DFT results

At the HISS level, a Si dangling bond (backed by three Si, a model of the Pb1 centre) with added O near the interface of Si4O5N2 on a Si(001) substrate (z = 1.1 Å into Si, with z = 0 at interface 2) (remark: one site in one model; a lower structure may be missing; the passivant also bonds to other atoms; a nearby site is lower; a lower state of another sort isn't counted; includes a wider rearrangement of the stack; the same calculation in HSE06 missed its lab check) shows a +1/-1 trap level above the silicon valence band edge of 0.22 eV.
According to HISS, an N vacancy with added 2 H near the interface of Si3N4 on Si(001) (z = 0.1 Å into Si, with z = 0 at interface 1) (remark: one site in one model; the same calculation in HSE06 missed its lab check) has a +1/0 trap level above the silicon valence band edge of 0.65 eV.
At the HISS level, an O vacancy with added H near the interface of SiO2 on Si(001) (model 2) (z = 0.8 Å into Si, with z = 0 at interface 1) (remark: one site in one model; the passivant doesn't stay bonded at the defect; includes a wider rearrangement of the stack; the same calculation in HSE06 missed its lab check) shows a +1/0 trap level above the silicon valence band edge of 0.48 eV and a 0/-1 trap level above the silicon valence band edge of 1.20 eV.
According to HISS, oxygen vacancy near the Al2O3/Si(001) interface (depth 4.3 Å in a-Al2O3 from interface 1, top Si(001) face/Al2O3, site bound to 3 Al) (remark: one site in one model; one charge is only metastable; includes a wider rearrangement of the stack; not converged with the cell's size; a lower structure may be missing; the same calculation in HSE06 missed its lab check) has a +2/0 trap level above the silicon valence band edge of 1.80 eV.
At the r²SCAN level, a silicon dangling bond with back bonds to two silicon atoms and one oxygen atom near the interface of HfO2/nitrided SiO2 on (001) silicon (in the silicon layer, 0.4 Å away from interface 4 with SiO2, bottom (001) face) (remark: one site in one model; one charge is only metastable; the same calculation in HSE06 failed its lab check) shows a +1/0 trap level above the silicon valence band edge of -0.03 eV and a 0/-1 trap level above the silicon valence band edge of 0.84 eV.
At the HSE level, near-interface H interstitial in HfO2/Si(001) (6.9 Å into the amorphous HfO2 from interface 2, the lower (001) face of Si against HfO2, bonded to 1 O at charge +1, bonded to 2 Hf at charge -1) (remark: one site in one model; one charge is only metastable; this method missed its lab check) shows a +1/-1 trap level above the silicon valence band edge of 1.25 eV, a distance of the (+1/-1) trap level below EC of Si of -0.12 eV, a +1/-1 CTL referenced to the VBM of amorphous HfO2 of 3.88 eV and an EC − Et (+1/-1, a-HfO2) of 1.68 eV.
According to TASK, an O vacancy near the interface of Hf0.5Zr0.5O2/SiO2 on Si(001) (4.7 Å into the amorphous Hf0.5Zr0.5O2 from interface 3, the second interface of SiO2 with Hf0.5Zr0.5O2, at a site bonded to 2 Hf + 1 Zr) (remark: one site in one model; a metastable level in HSE06; the glass itself may hold the carrier; includes a wider rearrangement of the stack; not converged with the cell's size; the same calculation in HSE06 missed its lab check) has a +1/0 trap level above the silicon valence band edge of 0.23 eV.
According to TASK, trivalent Si center back-bonded to two Si atoms and one O atom near the interface of Si(001)/SiO2/Al2O3 (d = 0.6 Å into Si, interface 1: upper Si(001)/SiO2) (remark: one site in one model; one charge is only metastable; the same calculation in HSE06 failed its lab check) has a +1/0 trap level above the silicon valence band edge of -0.15 eV.